DFT results

We ran HSE06 on Cs2 F5 Mo1 (P4/mmm) ((001)-plane biaxial strain: -0.75%) (remark: not the ground state) and found that its net magnetization is 0.38 Bohr magnetons per atom.
When CuNiGe3O8 (Cm) (-1.5% biaxial strain in the (100) plane) is calculated with PBEsol (remark: doubtful: two programs disagree under PBEsol), the net magnetization is 0.23 Bohr magnetons per atom.
When La3Fe6Si2Ge (C2/m) is calculated with optB88-vdW, the net magnetization is 0.66 Bohr magnetons per atom.
When Cs3 Ni2 O4 Rb1 (Amm2) is calculated with HSE06, the net magnetization is 0.40 Bohr magnetons per atom.
When AgCr4NiTe8 (F-43m) is calculated with OFR2, the net magnetization is 0.76 Bohr magnetons per atom.
When cobalt metaborate (C2/c) is calculated with MS-B86bl (remark: not the ground state), the net magnetization is 0.43 Bohr magnetons per atom.
When Cl5 Co1 F1 Sn1 (P1) (at 2 GPa) is calculated with r2SCAN, the net magnetization is 0.38 Bohr magnetons per atom.
When Ba1 Cr1 O6 Sr1 Ta1 (F-43m) (at 8 GPa) is calculated with HSE12 (remark: not the ground state), the net magnetization is 0.30 Bohr magnetons per atom.
When antiperovskite Co3ZnC is calculated with r²SCAN+SOC, the net magnetization is 0.75 Bohr magnetons per atom.
When Sc2MnAuC (P4/mmm) is calculated with PBEsol+SOC (remark: not the ground state), the net magnetization is 0.47 Bohr magnetons per atom.
When Al1 Co2 Cu1 Pt2 (P4mm) is calculated with OFR2, the net magnetization is 0.54 Bohr magnetons per atom.
We ran AM05 on Co2 In3 (P-3m1) and found that its net magnetization is 0.14 Bohr magnetons per atom.
We ran HSE06 on Cd2 Fe3 Si1 (R-3m) ((0001)-plane biaxial strain: +2.4%) and found that its net magnetization is 1.42 Bohr magnetons per atom.
When Os1 Ti2 (P-3m1) is calculated with SCAN, the net magnetization is 0.43 Bohr magnetons per atom.
When Mn2 S3 Te1 Zn2 (Pm) is calculated with LDA, the net magnetization is 0.02 Bohr magnetons per atom.
When Sr2Cr3As2O2 (I-4m2) (at 8 GPa) is calculated with PBEsol, the net magnetization is 0.34 Bohr magnetons per atom.